Relaxed structures from a DFT study of S on P's site at the P core of the Lomer edge dislocation in InP (F-43m)

They can include metastable forms and reference structures, such as a clean host or a free molecule. Learned potentials proposed many of the starting structures, and made any amorphous part.

The defect in the dipole's cell (In280P279S, net moment 0.8 μB), relaxed in r2SCAN:
560
Lattice="20.6708 -20.9767 -2.0937 20.6722 20.9767 2.0832 0 0 16.707" pbc="T T T"
In 20.695 -18.761 -0.006
P 22.854 -17.259 -0.007
P 18.721 -17.197 -0.005
In 21.27 -12.769 -0.006
In 25.399 -12.806 -0.007
In 17.213 -12.643 -0.005
In 13.133 -12.419 -0.004
P 27.555 -11.353 -0.008
P 23.352 -11.259 -0.006
P 19.286 -11.2 -0.005
P 11.022 -11.082 -0.003
P 15.239 -11.091 -0.004
In 8.95 -6.911 -0.002
In 13.094 -6.911 -0.003
In 17.191 -6.828 -0.004
In 21.205 -6.738 -0.006
In 25.362 -6.734 -0.007
In 29.588 -6.659 -0.008
In 33.8 -6.659 -0.008
P 11.022 -5.534 -0.003
P 6.931 -5.432 -0.002
P 15.113 -5.432 -0.003
P 19.128 -5.226 -0.005
P 23.24 -5.222 -0.006
P 27.42 -5.175 -0.007
P 35.967 -5.174 -0.01
P 31.693 -5.069 -0.008
In 9.652 -1.225 -0.003
In 12.392 -1.225 -0.002
In 1.569 -0.764 0
In 5.725 -0.845 -0.001
In 16.319 -0.845 -0.004
In 20.475 -0.764 -0.005
In 24.683 -0.732 -0.004
In 28.941 -0.655 -0.006
In 34.448 -0.655 -0.007
In 38.704 -0.731 -0.009
P 20.231 -20.205 2.084
In 23.127 -15.786 2.081
In 19.015 -15.737 2.085
P 25.281 -14.314 2.081
P 21.117 -14.244 2.083
P 17.123 -14.078 2.083
In 19.301 -9.752 2.083
In 23.369 -9.757 2.082
In 27.551 -9.803 2.081
In 11.022 -9.678 2.091
In 15.221 -9.686 2.087
P 8.92 -8.319 2.087
P 13.124 -8.319 2.086
P 17.275 -8.251 2.085
P 25.456 -8.255 2.082
P 21.317 -8.218 2.083
P 29.62 -8.214 2.08
In 11.022 -4.125 2.087
In 7.063 -4.014 2.087
In 14.981 -4.014 2.086
In 18.898 -3.762 2.084
In 23.016 -3.736 2.082
In 27.263 -3.662 2.081
In 36.124 -3.662 2.079
In 31.694 -3.518 2.08
P 9.072 -2.577 2.085
P 12.972 -2.577 2.087
P 5.254 -2.278 2.087
P 16.79 -2.278 2.084
P 20.881 -2.218 2.083
P 25.047 -2.203 2.083
P 38.34 -2.202 2.078
P 29.363 -2.109 2.08
P 34.024 -2.109 2.08
In 8.504 2.007 2.087
In 13.54 2.007 2.085
In 4.209 2.182 2.088
In 17.836 2.182 2.084
In 22.021 2.215 2.084
In 26.107 2.263 2.082
In 37.283 2.264 2.079
In 29.882 2.695 2.081
In 33.505 2.696 2.077
P 11.023 3.205 2.086
P 6.457 3.61 2.087
P 15.588 3.609 2.085
P 19.863 3.717 2.084
P 23.996 3.779 2.083
P 27.839 4.088 2.082
P 35.549 4.088 2.079
S 31.693 4.467 2.08
In 8.946 8.006 2.086
In 13.1 8.006 2.085
In 17.318 8.17 2.085
In 21.447 8.207 2.083
In 25.503 8.334 2.083
In 29.583 8.557 2.081
P 11.023 9.602 2.085
P 15.162 9.624 2.085
P 19.365 9.716 2.084
P 23.43 9.776 2.083
P 27.477 9.886 2.082
In 25.525 14.148 2.082
In 17.354 14.243 2.084
In 21.511 14.239 2.084
P 19.475 15.755 2.084
P 23.587 15.75 2.083
P 29.575 7.131 4.15
P 33.813 7.131 4.148
In 20.71 -18.762 4.172
P 22.864 -17.258 4.171
P 18.741 -17.2 4.173
In 21.27 -12.769 4.172
In 25.399 -12.806 4.169
In 17.213 -12.644 4.174
In 13.13 -12.449 4.172
P 27.555 -11.353 4.169
P 23.352 -11.259 4.17
P 19.286 -11.2 4.171
P 11.022 -11.099 4.169
P 15.23 -11.103 4.167
In 8.949 -6.912 4.177
In 13.094 -6.912 4.176
In 17.191 -6.829 4.174
In 21.205 -6.738 4.171
In 25.362 -6.734 4.17
In 29.588 -6.659 4.168
In 33.8 -6.659 4.168
P 11.022 -5.535 4.175
P 6.931 -5.433 4.175
P 15.113 -5.433 4.174
P 19.128 -5.227 4.172
P 23.24 -5.222 4.17
P 27.42 -5.174 4.17
P 35.967 -5.174 4.167
P 31.693 -5.069 4.168
In 9.653 -1.225 4.174
In 12.392 -1.225 4.175
In 1.57 -0.764 4.176
In 5.725 -0.846 4.176
In 16.319 -0.845 4.173
In 20.475 -0.764 4.172
In 24.684 -0.732 4.17
In 28.941 -0.655 4.167
In 34.447 -0.655 4.166
In 38.704 -0.731 4.165
P 7.935 0.616 4.175
P 14.109 0.616 4.174
P 3.754 0.738 4.177
P 18.29 0.738 4.173
P 22.485 0.771 4.173
P 26.694 0.844 4.17
P 36.694 0.845 4.167
P 30.578 1.384 4.173
P 32.809 1.384 4.169
In 11.023 4.801 4.174
In 6.656 5.102 4.175
In 15.39 5.102 4.173
In 19.589 5.191 4.172
In 23.702 5.239 4.173
In 27.679 5.501 4.186
In 35.709 5.501 4.183
In 31.694 5.882 4.233
P 8.921 6.44 4.174
P 13.124 6.44 4.173
P 17.435 6.662 4.173
P 21.599 6.732 4.171
P 25.593 6.898 4.17
In 11.023 11.165 4.174
In 15.166 11.174 4.173
In 19.347 11.22 4.172
In 23.416 11.225 4.171
In 27.495 11.291 4.172
P 17.26 12.722 4.173
P 25.441 12.725 4.171
P 13.096 12.763 4.174
P 21.399 12.759 4.171
In 19.7 17.241 4.172
In 23.818 17.214 4.171
P 21.835 18.759 4.171
P 20.235 -20.205 6.26
In 23.13 -15.784 6.259
In 19.016 -15.736 6.262
P 25.283 -14.313 6.258
P 21.12 -14.244 6.26
P 17.124 -14.078 6.261
In 19.3 -9.752 6.26
In 23.369 -9.757 6.259
In 27.551 -9.802 6.257
In 11.022 -9.692 6.262
In 15.217 -9.696 6.259
P 8.922 -8.327 6.261
P 13.121 -8.326 6.26
P 17.27 -8.257 6.26
P 25.456 -8.254 6.258
P 21.317 -8.218 6.259
P 29.62 -8.213 6.257
In 11.022 -4.127 6.264
In 7.063 -4.015 6.264
In 14.981 -4.015 6.263
In 18.898 -3.763 6.261
In 23.016 -3.736 6.258
In 27.265 -3.659 6.257
In 36.123 -3.658 6.254
In 31.694 -3.514 6.255
P 9.072 -2.577 6.262
P 12.972 -2.578 6.264
P 5.255 -2.279 6.264
P 16.789 -2.279 6.261
P 20.881 -2.218 6.26
P 25.046 -2.202 6.258
P 38.341 -2.201 6.253
P 29.364 -2.105 6.255
P 34.023 -2.105 6.254
In 8.507 2.007 6.263
In 13.538 2.007 6.262
In 4.216 2.182 6.265
In 17.829 2.182 6.261
In 22.006 2.214 6.262
In 26.083 2.252 6.264
In 37.307 2.252 6.26
In 29.902 2.754 6.272
In 33.486 2.754 6.269
P 11.023 3.206 6.262
P 6.462 3.611 6.263
P 15.583 3.61 6.261
P 19.852 3.718 6.261
P 23.976 3.776 6.261
P 27.801 4.07 6.267
P 35.587 4.07 6.264
P 31.694 4.455 6.257
In 8.946 8.007 6.262
In 13.1 8.007 6.262
In 17.318 8.17 6.261
In 21.447 8.207 6.26
In 25.503 8.333 6.262
In 29.586 8.527 6.257
P 11.023 9.602 6.262
P 15.162 9.624 6.262
P 19.365 9.717 6.26
P 23.43 9.776 6.259
P 27.486 9.873 6.253
In 25.525 14.148 6.26
In 17.354 14.242 6.261
In 21.511 14.239 6.26
P 23.588 15.75 6.26
P 19.476 15.754 6.26
In 20.711 -18.762 8.348
P 22.865 -17.258 8.347
P 18.741 -17.2 8.348
In 21.271 -12.768 8.348
In 25.4 -12.805 8.347
In 17.214 -12.642 8.349
In 13.132 -12.447 8.35
P 27.555 -11.352 8.346
P 23.353 -11.258 8.348
P 19.288 -11.199 8.348
P 15.232 -11.101 8.35
In 17.188 -6.834 8.349
In 21.204 -6.738 8.347
In 25.362 -6.733 8.346
In 29.588 -6.657 8.345
In 33.8 -6.657 8.345
P 19.125 -5.23 8.348
P 23.24 -5.222 8.347
P 27.42 -5.173 8.345
P 35.967 -5.173 8.343
P 31.693 -5.067 8.344
In 16.318 -0.845 8.349
In 20.472 -0.765 8.348
In 24.681 -0.734 8.349
In 28.949 -0.651 8.347
In 34.439 -0.651 8.346
In 38.707 -0.734 8.344
P 18.288 0.738 8.349
P 22.481 0.771 8.349
P 26.69 0.837 8.349
P 36.699 0.839 8.345
P 30.577 1.372 8.347
P 32.811 1.372 8.344
In 15.388 5.102 8.35
In 19.587 5.192 8.35
In 23.701 5.24 8.35
In 31.694 5.828 8.349
P 21.597 6.732 8.349
P 25.592 6.898 8.349
P 29.588 7.132 8.343
P 33.8 7.133 8.342
In 19.347 11.22 8.349
In 23.416 11.225 8.348
In 27.499 11.28 8.345
P 17.261 12.722 8.349
P 25.446 12.719 8.345
P 21.399 12.759 8.348
In 19.7 17.241 8.348
In 23.818 17.214 8.348
P 21.835 18.759 8.348
P 11.022 -11.098 8.351
In 8.951 -6.919 8.351
In 13.093 -6.918 8.35
P 11.022 -5.539 8.351
P 6.933 -5.437 8.351
P 15.111 -5.437 8.35
In 9.653 -1.224 8.35
In 12.391 -1.225 8.351
In 1.572 -0.764 8.353
In 5.726 -0.846 8.352
P 7.936 0.617 8.351
P 14.108 0.617 8.35
P 3.756 0.738 8.353
In 11.023 4.802 8.351
In 6.657 5.103 8.352
In 27.688 5.51 8.354
In 35.7 5.51 8.351
P 8.922 6.441 8.351
P 13.123 6.441 8.351
P 17.433 6.663 8.35
In 11.023 11.166 8.351
In 15.166 11.174 8.35
P 13.096 12.764 8.351
P 20.235 -20.206 10.435
In 23.13 -15.784 10.435
In 19.016 -15.736 10.435
P 25.283 -14.313 10.435
P 21.12 -14.244 10.436
P 17.124 -14.078 10.436
In 19.3 -9.751 10.437
In 23.369 -9.756 10.436
In 27.551 -9.801 10.434
In 11.022 -9.692 10.44
In 15.217 -9.696 10.44
P 8.922 -8.326 10.441
P 13.121 -8.326 10.44
P 17.27 -8.257 10.439
P 25.456 -8.253 10.435
P 21.317 -8.217 10.437
P 29.621 -8.212 10.434
In 11.022 -4.127 10.438
In 7.063 -4.015 10.438
In 14.981 -4.015 10.437
In 18.897 -3.764 10.436
In 23.015 -3.737 10.436
In 27.264 -3.661 10.435
In 36.123 -3.66 10.432
In 31.694 -3.515 10.434
P 9.072 -2.578 10.438
P 12.972 -2.578 10.439
P 5.255 -2.279 10.44
P 16.789 -2.279 10.437
P 20.88 -2.219 10.436
P 25.045 -2.205 10.436
P 38.342 -2.204 10.431
P 29.362 -2.11 10.434
P 34.025 -2.11 10.433
In 8.507 2.007 10.44
In 13.537 2.007 10.439
In 4.217 2.182 10.441
In 17.828 2.182 10.437
In 22.006 2.215 10.437
In 26.086 2.255 10.436
In 37.303 2.256 10.432
In 29.913 2.756 10.435
In 33.475 2.756 10.431
P 11.023 3.206 10.439
P 6.462 3.611 10.44
P 15.583 3.61 10.438
P 19.852 3.718 10.438
P 23.976 3.775 10.436
P 27.806 4.069 10.435
P 35.582 4.069 10.432
P 31.694 4.467 10.434
In 8.946 8.007 10.44
In 13.1 8.007 10.439
In 17.317 8.171 10.438
In 21.446 8.208 10.437
In 25.502 8.335 10.436
In 29.585 8.529 10.434
P 11.023 9.603 10.439
P 15.161 9.625 10.439
P 19.363 9.717 10.438
P 23.428 9.777 10.436
P 27.484 9.876 10.435
In 25.528 14.142 10.435
In 17.354 14.244 10.437
In 21.512 14.239 10.436
P 23.591 15.747 10.436
P 19.476 15.754 10.436
In 20.71 -18.762 12.523
P 22.864 -17.259 12.523
P 18.741 -17.2 12.524
In 21.27 -12.769 12.524
In 25.399 -12.806 12.523
In 17.213 -12.644 12.523
In 13.13 -12.45 12.528
P 27.555 -11.352 12.523
P 23.352 -11.259 12.524
P 19.286 -11.2 12.526
P 11.022 -11.099 12.532
P 15.23 -11.103 12.532
In 8.949 -6.912 12.526
In 13.094 -6.912 12.525
In 17.191 -6.829 12.525
In 21.205 -6.738 12.525
In 25.363 -6.733 12.524
In 29.588 -6.657 12.523
In 33.799 -6.657 12.522
P 11.022 -5.535 12.527
P 6.931 -5.433 12.528
P 15.113 -5.433 12.527
P 19.128 -5.226 12.525
P 23.24 -5.222 12.525
P 27.42 -5.173 12.525
P 35.967 -5.173 12.522
P 31.693 -5.067 12.523
In 9.653 -1.226 12.526
In 12.391 -1.226 12.527
In 1.572 -0.765 12.529
In 5.726 -0.846 12.528
In 16.318 -0.846 12.526
In 20.472 -0.765 12.525
In 24.681 -0.735 12.524
In 28.949 -0.652 12.521
In 34.439 -0.651 12.52
In 38.707 -0.734 12.519
P 7.936 0.616 12.528
P 14.108 0.616 12.527
P 3.756 0.738 12.529
P 18.288 0.738 12.525
P 22.481 0.77 12.525
P 26.69 0.837 12.522
P 36.698 0.838 12.519
P 30.577 1.372 12.523
P 32.811 1.372 12.519
In 11.023 4.802 12.528
In 6.657 5.103 12.529
In 15.388 5.102 12.527
In 19.587 5.192 12.526
In 23.701 5.24 12.523
In 27.689 5.51 12.517
In 35.7 5.51 12.513
In 31.694 5.828 12.518
P 8.922 6.441 12.528
P 13.123 6.441 12.527
P 17.433 6.663 12.527
P 21.597 6.732 12.525
P 25.592 6.898 12.523
P 29.588 7.132 12.525
P 33.8 7.133 12.524
In 11.023 11.166 12.528
In 15.166 11.175 12.527
In 19.347 11.221 12.526
In 23.416 11.225 12.525
In 27.499 11.28 12.525
P 17.26 12.723 12.526
P 25.446 12.719 12.525
P 13.096 12.765 12.527
P 21.399 12.76 12.526
In 19.701 17.24 12.525
In 23.819 17.213 12.523
P 21.836 18.758 12.524
P 20.231 -20.204 14.612
In 23.127 -15.786 14.613
In 19.015 -15.737 14.611
P 25.281 -14.314 14.612
P 21.118 -14.244 14.613
P 17.123 -14.078 14.614
In 19.3 -9.752 14.613
In 23.369 -9.757 14.612
In 27.551 -9.802 14.611
In 11.022 -9.678 14.611
In 15.221 -9.685 14.612
P 8.92 -8.319 14.616
P 13.124 -8.319 14.615
P 17.275 -8.251 14.614
P 25.456 -8.254 14.612
P 21.317 -8.217 14.613
P 29.62 -8.213 14.61
In 11.022 -4.125 14.615
In 7.063 -4.014 14.616
In 14.981 -4.014 14.615
In 18.898 -3.762 14.614
In 23.016 -3.735 14.613
In 27.265 -3.659 14.613
In 36.122 -3.658 14.611
In 31.694 -3.514 14.612
P 9.072 -2.577 14.615
P 12.972 -2.577 14.616
P 5.254 -2.278 14.617
P 16.79 -2.278 14.615
P 20.881 -2.217 14.614
P 25.046 -2.201 14.614
P 38.34 -2.201 14.61
P 29.364 -2.105 14.613
P 34.023 -2.105 14.612
In 8.507 2.006 14.616
In 13.538 2.007 14.615
In 4.216 2.182 14.618
In 17.829 2.182 14.613
In 22.006 2.214 14.612
In 26.083 2.251 14.607
In 37.307 2.252 14.603
In 29.902 2.754 14.597
In 33.486 2.754 14.594
P 11.023 3.205 14.616
P 6.462 3.61 14.617
P 15.583 3.61 14.615
P 19.852 3.717 14.614
P 23.976 3.775 14.612
P 27.801 4.069 14.603
P 35.588 4.07 14.6
P 31.694 4.455 14.61
In 8.946 8.007 14.616
In 13.1 8.007 14.616
In 17.318 8.171 14.615
In 21.447 8.207 14.613
In 25.503 8.333 14.61
In 29.586 8.527 14.612
P 11.023 9.603 14.616
P 15.162 9.624 14.615
P 19.365 9.717 14.614
P 23.43 9.776 14.614
P 27.486 9.873 14.617
In 25.525 14.148 14.61
In 17.354 14.244 14.615
In 21.511 14.239 14.614
P 19.476 15.755 14.615
P 23.588 15.75 14.613
In 31.694 5.881 16.634
P 7.935 0.616 16.705
P 14.109 0.616 16.704
P 3.754 0.738 16.706
P 18.29 0.738 16.702
P 22.485 0.772 16.701
P 26.694 0.844 16.701
P 36.694 0.845 16.697
P 30.578 1.384 16.697
P 32.809 1.383 16.694
In 11.023 4.801 16.705
In 6.656 5.102 16.706
In 15.39 5.102 16.704
In 19.59 5.191 16.703
In 23.702 5.238 16.699
In 27.679 5.5 16.684
In 35.709 5.5 16.681
P 8.921 6.44 16.705
P 13.124 6.44 16.704
P 17.435 6.662 16.704
P 21.599 6.732 16.702
P 25.593 6.898 16.701
P 29.575 7.13 16.719
P 33.813 7.13 16.718
In 11.023 11.165 16.704
In 15.166 11.174 16.704
In 19.347 11.22 16.703
In 23.416 11.225 16.701
In 27.495 11.291 16.698
P 17.26 12.722 16.703
P 25.441 12.725 16.7
P 13.096 12.764 16.704
P 21.399 12.759 16.702
In 19.699 17.242 16.703
In 23.817 17.214 16.701
P 21.835 18.76 16.702
